Fe2CrWN4 (space group #63)
functional: r2SCAN
energy change from FM to the most stable non-FM ordering: -222 meV per magnetic atom

Fe2O3 (ferric oxide) (space group #12)
functional: r2SCAN+U
energy change from FM to the most stable non-FM ordering: -250 meV per magnetic atom

ZnNi2SeO6 (space group #148)
functional: r2SCAN+U
energy change from FM to the most stable non-FM ordering: -3 meV per magnetic atom

Ca2AlGeO6 (space group #14)
functional: r2SCAN+rVV10
remark: the magnetic order is undecided
energy change from FM to the most stable non-FM ordering: 3 meV per magnetic atom

CrWO4 (space group #65)
functional: r2SCAN+U
energy change from FM to the most stable non-FM ordering: 3 meV per magnetic atom

GdLuO3 (space group #148)
functional: r2SCAN
energy change from FM to the most stable non-FM ordering: -3 meV per magnetic atom

MnV5O12 (space group Pm)
functional: r2SCAN+U
energy change from FM to the most stable non-FM ordering: 4 meV per magnetic atom

CuRe2O6 (space group #71)
functional: r2SCAN
remark: the magnetic order is undecided
energy change from FM to the most stable non-FM ordering: -3 meV per magnetic atom